MgLa2Al [P4/mmm] by DFT (PBEsol) => near-Fermi-level density of states (DOS, window half-width ≈ 0.2 eV) 0.939 states/eV per atom, average vF 2.768 10⁵ m/s